Calculated properties

Crystal & Space group & Functional & Remark & Directionally averaged hole effective mass (harmonic mean) [mₑ] \\
\hline
CuNb2O6 & C2/m & r²SCAN & not the ground state; doubtful & 2.848 \\
Mg2CdZnO4 & Pm & r²SCAN & doubtful & 1.231 \\